Calculated properties

1. [Ga(C2H8N2)2(H2O)2]³⁺ dissolved in water, octahedral, singlet, ligand bound by 4 amine N; ligand, in any protonation state: ethylenediamine: B3LYP-D4/C-PCM with no outer waters O–H distance for the bond involving the most positive hydrogen atom 0.973 Å, zero-point energy 746.3 kJ mol⁻¹, coordination number of Ga 6
2. [CrOF4(H2O)] (solvent: water), geometry: distorted octahedral, multiplicity: 1: B3LYP-D4/C-PCM with no outer waters O–H distance for the bond involving the most positive hydrogen atom 0.972 Å, zero-point energy 99.4 kJ mol⁻¹, coordination number of Cr 6
3. [Cu(C2H2N3)(H2O)5]⁺ dissolved in water, octahedral, doublet, ligand bound by 1 ring N; ligand, in any protonation state: 1,2,4-triazole: B3LYP-D4/C-PCM with no outer waters O–H distance for the bond involving the most positive hydrogen atom 0.972 Å, zero-point energy 448.7 kJ mol⁻¹, coordination number of Cu 6
4. aqueous [BaF(H2O)7]⁺, distorted dodecahedral, singlet: B3LYP-D4/C-PCM with no outer waters O–H distance for the bond involving the most positive hydrogen atom 0.970 Å, zero-point energy 421.4 kJ mol⁻¹, coordination number of Ba 8
5. [Ru(HO2)2(OH)(H2O)3] (solvent: water), octahedral, doublet, ligand bound by 2 O, protonated at O ×2; ligand, in any protonation state: peroxide: B3LYP-D4/C-PCM with no outer waters O–H distance for the bond involving the most positive hydrogen atom 0.972 Å, zero-point energy 324.4 kJ mol⁻¹, coordination number of Ru 6
6. aqueous [Cu(C5H7NO4)(H2O)]⁻, distorted T-shaped, singlet, ligand bound by 1 amine N and 1 carboxyl O; ligand, in any protonation state: L-glutamate: B3LYP-D4/C-PCM with no outer waters O–H distance for the bond involving the most positive hydrogen atom 0.971 Å, zero-point energy 404.3 kJ mol⁻¹, coordination number of Cu 3
7. aqueous [Co(NH2OH)(H2O)5]²⁺, octahedral, quartet, ligand bound by 1 O on N, protonated at amine N; ligand, in any protonation state: hydroxylamine: B3LYP-D4/C-PCM with no outer waters O–H distance for the bond involving the most positive hydrogen atom 0.971 Å, zero-point energy 436.9 kJ mol⁻¹, coordination number of Co 6
8. aqueous [Ga(C3H4N2)2(H2O)4]³⁺, octahedral, singlet, ligand bound by 2 ring N, protonated at ring N ×2; ligand, in any protonation state: pyrazole: B3LYP-D4/C-PCM with no outer waters O–H distance for the bond involving the most positive hydrogen atom 0.974 Å, zero-point energy 653.6 kJ mol⁻¹, coordination number of Ga 6
9. Al(C6H5O2)(H2O)4²⁺ (aq), octahedral, singlet, ligand bound by 1 phenolic O and 1 phenolic OH, protonated at coordinated phenolic O; ligand, in any protonation state: catecholate: B3LYP-D4/C-PCM with no outer waters O–H distance for the bond involving the most positive hydrogen atom 0.973 Å, zero-point energy 527.9 kJ mol⁻¹, coordination number of Al 6
10. In(HSO4)(H2O)5²⁺ (aq), octahedral, singlet, ligand bound by 1 sulfuryl O, protonated at sulfuryl O; ligand, in any protonation state: sulfate: B3LYP-D4/C-PCM with no outer waters O–H distance for the bond involving the most positive hydrogen atom 0.975 Å, zero-point energy 402.6 kJ mol⁻¹, coordination number of In 6
11. [WO(C3H4O3)(OH)2(H2O)] (solvent: water), distorted octahedral, singlet, ligand bound by 1 alcohol O and 1 carboxyl O; ligand, in any protonation state: L-lactate: B3LYP-D4/C-PCM with no outer waters O–H distance for the bond involving the most positive hydrogen atom 0.971 Å, zero-point energy 335.8 kJ mol⁻¹, coordination number of W 6
12. [MoO3(C9H6NO)(OH)]²⁻ dianion in the aqueous phase, distorted octahedral, singlet, ligand bound by 1 phenolic O and 1 ring N; ligand, in any protonation state: 8-hydroxyquinolinate: B3LYP-D4/C-PCM with no outer waters O–H distance for the bond involving the most positive hydrogen atom 0.967 Å, zero-point energy 397.8 kJ mol⁻¹, coordination number of Mo 6